Calculated properties

B-for-Si substitution on the amorphous side of the Ti₀.₃₃(Si,Ge)0.67/Si₀.₅Ge₀.₅ junction (sample 4, site 7, local environment: 4 Ti, 2 Ge, 2 Si) / r2SCAN (VASP, relaxed) / segregation energy from the bulk -0.434 eV / shift of the electron barrier 0.0104 eV / volume added by the dopant -5.33 Å³
In substituting for Si in plane 1 (site 1, 4 Si neighbors) at the a-Ti₀.₅₀Si₀.₅₀/Si interface, wide sample 4 / HSE06 (VASP, unrelaxed) / segregation energy from the bulk -1.68 eV / shift of the electron barrier 0.0496 eV
substitutional S on Si site 7 (4 Ti and 3 Si neighbours) in plane 1 of the a-Ti₀.₅₀Si₀.₅₀/Si contact (wide sample 1) / HSE06 + SOC / segregation energy from the bulk -1.60 eV / shift of the electron barrier 0.0124 eV
As substituting for Si in plane 5 (site 7, 4 Si neighbors) at the a-Ti₀.₅₀Si₀.₅₀/Si interface, wide sample 1 / HSE06 + SOC / segregation energy from the bulk -0.34 eV / shift of the electron barrier -0.421 eV
Ga substituting for Si in atomic plane 2 of the interface between amorphous Ti₀.₆₂(Si,Ge)0.38 and Si₀.₅Ge₀.₅ (site 1, coordinated by 1 Ge and 3 Si, sample 3) / HSE06 + SOC / segregation energy from the bulk -0.513 eV / shift of the electron barrier 0.104 eV
B_Si in the film at the a-Ti₀.₅₀Si₀.₅₀/Si interface (sample 1, site 4, neighbors: 7 Ti, 2 Si) / PET-MAD (a learned potential, unrelaxed) / segregation energy from the bulk -0.43 eV
Sb for Ge in the film (site 20, with 7 Ti, 1 Ge and 1 Si as neighbours) at a contact of amorphous Ti0.50(Si,Ge)0.50 on Si0.5Ge0.5, wide sample 6 / r2SCAN (VASP, relaxed, force limit: 0.01, spin orbit: False) / segregation energy from the bulk -0.555 eV / shift of the electron barrier -0.00385 eV / volume added by the dopant 5.90 Å³
Al_Si in the film at the a-Ti₀.₅₀Si₀.₅₀/Si interface (sample 1, site 7, neighbors: 6 Ti, 2 Si) / PET-MAD (a learned potential, unrelaxed) / segregation energy from the bulk -0.353 eV
Se-doped a-Ti₀.₅₀(Si,Ge)0.50/Si₀.₅Ge₀.₅ contact (sample 4, dopant on Ge site 3 in plane 1, next to 4 Ti, 2 Ge and 1 Si) / PET-MAD (a learned potential, unrelaxed) / segregation energy from the bulk -1.31 eV
a-Ti₀.₅₀Si₀.₅₀/Si (contact sample 3, dopant: P_Si, plane 5, site 1, NN: 4 Si) / HSE06 + SOC / segregation energy from the bulk -0.058 eV / shift of the electron barrier -0.586 eV
S dopant in a void of the amorphous Ti₀.₅₀(Si,Ge)0.50 contact layer on Si₀.₅Ge₀.₅ (wide sample 3, site 1, coordinated by 1 Ti, 3 Ge and 3 Si) / PET-MAD (a learned potential, unrelaxed) / segregation energy from the bulk 0.866 eV
a-Co₀.₅₀Si₀.₅₀/Si (contact sample 1, dopant: P_Si, plane 5, site 1, NN: 4 Si) / r2SCAN (our DFT code, unrelaxed) / segregation energy from the bulk -0.591 eV / shift of the electron barrier -0.890 eV
As substituting for Si in atomic plane 3 of the interface between amorphous Ti₀.₆₂(Si,Ge)0.38 and Si₀.₅Ge₀.₅ (site 2, coordinated by 2 Ge and 2 Si, sample 1) / r2SCAN (VASP, unrelaxed) / segregation energy from the bulk -0.712 eV / shift of the electron barrier -0.518 eV
a-Ti₀.₅₀(Si,Ge)0.50/Si₀.₅Ge₀.₅ contact sample 19 with interstitial P in the film (site 1, neighbors: 1 Ti, 3 Ge, 2 Si) / PET-MAD (a learned potential, unrelaxed) / segregation energy from the bulk 2.17 eV
selenium dopant at void site 1, surrounded by 1 Ti and 7 Si atoms, in an amorphous Ti₀.₅₀Si₀.₅₀ contact layer on silicon (wide sample 6) / HSE06 + SOC / segregation energy from the bulk -1.74 eV / shift of the electron barrier -0.0996 eV
a-Hf₀.₅₀Si₀.₅₀/Si (contact sample 1, dopant: B_Si, plane 2, site 2, NN: 4 Si) / HSE06 + SOC / segregation energy from the bulk -0.876 eV / shift of the electron barrier 0.421 eV